{"compound": "hafnium tantalum niobium carbide Hf3Ta4NbC8", "space_group": "Cm", "system": "neutral V_Hf defect (site 3 of 3), simulation box of 48 atoms", "method": "r2SCAN", "N(E) within ~0.4 eV of E_F [states/eV per atom]": 0.241}
{"compound": "A15 Mo3Ir", "system": "Sn_Ir defect, substitution level 1/8", "method": "LDA", "N(E) within ~0.4 eV of E_F [states/eV per atom]": 1.022}
{"compound": "yttrium aluminum sulfide Y4AlS3", "space_group": "Cmmm", "system": "neutral V_Y defect (next to 2 Al and 4 S), simulation box of 32 atoms", "method": "r²SCAN+SOC", "N(E) within ~0.4 eV of E_F [states/eV per atom]": 0.343}
{"compound": "intermetallic Fe7Ir", "space_group": "P4/mmm", "method": "LDA", "N(E) within ~0.4 eV of E_F [states/eV per atom]": 1.016, "spin polarization near E_F [%]": 13.26, "largest local magnetic moment (spin contribution) [μB]": 2.331}
{"compound": "zirconium copper nitride Zr4CuN2", "space_group": "P2_1/m", "system": "W_Zr defect (16-fold site), substitution level 1/16", "method": "PBEsol", "N(E) within ~0.4 eV of E_F [states/eV per atom]": 0.459}
{"compound": "intermetallic ScPd5In4", "space_group": "P4/mmm", "system": "neutral In_Sc defect, simulation box of 40 atoms", "method": "r2SCAN", "N(E) within ~0.4 eV of E_F [states/eV per atom]": 0.359}
{"compound": "MnFe3Ni3", "space_group": "R3m", "method": "PBEsol", "remark": "doubtful", "N(E) within ~0.4 eV of E_F [states/eV per atom]": 1.406, "spin polarization near E_F [%]": -21.51, "largest local magnetic moment (spin contribution) [μB]": 2.106}
{"compound": "NbMo3Se6Te2", "space_group": "P1", "method": "rev-vdW-DF2", "N(E) within ~0.4 eV of E_F [states/eV per atom]": 0.332}
{"compound": "NpOSe", "space_group": "P4/nmm", "system": "neutral V_O defect, simulation box of 24 atoms", "method": "PBEsol+SOC", "N(E) within ~0.4 eV of E_F [states/eV per atom]": 1.561, "net magnetic moment of the simulation cell (spin only) [μB]": 23.08, "largest local magnetic moment (spin contribution) [μB]": 2.965, "maximum on-site orbital magnetic moment (absolute value) [μB]": 2.492}
{"compound": "tantalum tungsten molybdenum nitride TaWMo2N4", "space_group": "P-3m1", "system": "Ti_Mo defect, substitution level 1/8", "method": "PBEsol", "N(E) within ~0.4 eV of E_F [states/eV per atom]": 0.329}
{"compound": "In7As2Sb5", "space_group": "C2/m", "system": "neutral Sb vacancy (site 2 of 3), 42-atom cell", "method": "r²SCAN+rVV10", "N(E) within ~0.4 eV of E_F [states/eV per atom]": 0.474}
{"compound": "TiSn3SAsSe6", "space_group": "Cm", "system": "widely separated impurity pair", "method": "BEEF-vdW", "N(E) within ~0.4 eV of E_F [states/eV per atom]": 0.345}
{"compound": "MgAg2TeSe4", "space_group": "Imma", "method": "PBEsol", "N(E) within ~0.4 eV of E_F [states/eV per atom]": 0.338}
{"compound": "Nb3As2P", "space_group": "Imm2", "system": "neutral As_P defect, simulation box of 36 atoms", "method": "PBEsol", "N(E) within ~0.4 eV of E_F [states/eV per atom]": 0.262}
{"compound": "zirconium nickel copper silicide Zr2NiCu3Si4", "space_group": "P-4m2", "system": "Pd_Cu defect (site 1 of 3), substitution level 1/12", "method": "SOGGA", "N(E) within ~0.4 eV of E_F [states/eV per atom]": 0.280}
{"compound": "vanadium molybdenum selenide V2MoSe6", "space_group": "P-1", "system": "Ta_Mo defect, substitution level 1/4", "method": "rVV10", "N(E) within ~0.4 eV of E_F [states/eV per atom]": 0.530}
{"compound": "In2Au4BiSb", "space_group": "Pmm2", "method": "r2SCAN", "N(E) within ~0.4 eV of E_F [states/eV per atom]": 0.366, "mixing enthalpy with respect to Pmma InAu2Bi and Pmma InAu2Sb [meV/atom]": -3.459}
{"compound": "In4GaTe3Se2", "space_group": "C2/m", "system": "neutral Ga_Se defect, simulation box of 30 atoms", "method": "HSE06", "N(E) within ~0.4 eV of E_F [states/eV per atom]": 0.310}
{"compound": "intermetallic MnFeRh4Al2", "space_group": "P4/mmm", "method": "PBEsol", "N(E) within ~0.4 eV of E_F [states/eV per atom]": 0.535, "spin polarization near E_F [%]": -21.14, "largest local magnetic moment (spin contribution) [μB]": 3.628}
{"compound": "intermetallic LaIr2Al3", "space_group": "P6/mmm", "system": "Y_La defect, substitution level 1/6", "method": "r²SCAN-L", "N(E) within ~0.4 eV of E_F [states/eV per atom]": 0.556}
{"compound": "Y8GeAs4S3", "space_group": "R-3m", "method": "PBEsol", "N(E) within ~0.4 eV of E_F [states/eV per atom]": 0.242}
{"compound": "Co2Cu2In2BiSb", "space_group": "Pm", "method": "r²SCAN+rVV10", "N(E) within ~0.4 eV of E_F [states/eV per atom]": 0.529}
{"compound": "intermetallic Mg2CuGa8", "space_group": "Cmmm", "system": "Sn_Ga defect (site 2 of 3), substitution level 1/24", "method": "mBEEF", "N(E) within ~0.4 eV of E_F [states/eV per atom]": 0.345}
{"compound": "BaSr2FeSn2O9", "space_group": "P-3m1", "method": "PBEsol", "N(E) within ~0.4 eV of E_F [states/eV per atom]": 0.239, "spin polarization near E_F [%]": -26.13, "largest local magnetic moment (spin contribution) [μB]": 3.164}
{"compound": "La7RuPt4", "space_group": "Cm", "method": "HSEsol", "N(E) within ~0.4 eV of E_F [states/eV per atom]": 0.596}
{"compound": "intermetallic Co4PtNi4", "space_group": "I4/mmm", "system": "neutral V_Ni defect, simulation box of 27 atoms", "method": "r2SCAN", "N(E) within ~0.4 eV of E_F [states/eV per atom]": 0.889, "spin polarization near E_F [%]": -67.92, "net magnetic moment of the simulation cell (spin only) [μB]": 32.08, "largest local magnetic moment (spin contribution) [μB]": 2.071}
{"compound": "calcium platinum germanide CaPtGe", "space_group": "Imm2", "method": "HSE06", "N(E) within ~0.4 eV of E_F [states/eV per atom]": 0.300}
{"compound": "intermetallic Sr3Pd", "space_group": "Cmcm", "method": "r²SCAN+SOC", "N(E) within ~0.4 eV of E_F [states/eV per atom]": 0.688}
{"compound": "L12 TiRh3", "method": "MS2", "N(E) within ~0.4 eV of E_F [states/eV per atom]": 0.788}
{"compound": "GeSi8C", "space_group": "Imm2", "method": "GFN1-xTB (tight binding)", "N(E) within ~0.4 eV of E_F [states/eV per atom]": 0.070}
{"compound": "hafnium nickel silicide HfNi2Si2", "space_group": "I4/mmm", "system": "Cd_Hf defect, substitution level 1/5", "method": "r²SCAN+SOC", "N(E) within ~0.4 eV of E_F [states/eV per atom]": 0.494}
{"compound": "intermetallic Ti4Mo3", "space_group": "C2/m", "method": "HISS", "N(E) within ~0.4 eV of E_F [states/eV per atom]": 0.887}